DFT results

A zirconium dopant on a hafnium site next to interstitial oxygen in polar orthorhombic HfO2 (Pca21) (charge +1, spin 1/2, about C1 symmetry, nucleus: Hf with 7 O at 2.03 to 2.25 Å, 4.56 Å from the atom with the most spin) was studied in DFT-HSE06 (remark: this charge is never the stable one; the electron may be partly the host's own; the isotropic part lacks core polarization), where its ¹⁷⁷Hf isotropic hyperfine parameter a_iso equals 4.98 MHz and its dipolar ¹⁷⁷Hf hyperfine coupling constant T (A∥ = a_iso + 2T) equals 0.85 MHz.

Within r2SCAN on HSE06 geometries, an yttrium dopant on a zirconium site next to a vacancy on the oxygen sublattice in ordered Hf0.5Zr0.5O2 (Pc) (polar orthorhombic phase, Hf and Zr in alternate (001) planes, charge +2, spin 1/2, on the O site with 1 Hf and 2 Zr at a mean 2.11 Å, about C1 symmetry, nucleus: Hf with 7 O at 2.07 to 2.24 Å, 2.11 Å from the atom with the most spin) (remark: the isotropic part lacks core polarization) is found to have a ¹⁷⁷Hf isotropic hyperfine parameter a_iso of -16.0 MHz and a dipolar ¹⁷⁷Hf hyperfine coupling constant T (A∥ = a_iso + 2T) of -0.34 MHz.